Calculated properties

rev-vdW-DF2 predicts that N$_{2}$ on O/Ir(111) at an O precoverage of 9.7 atoms/nm² (slab area 1.03 × 10⁻¹⁴ cm² per cell) (remark: the search may have missed a lower arrangement of the layer) has a N–N bond length in the adsorbate of 1.10 Å.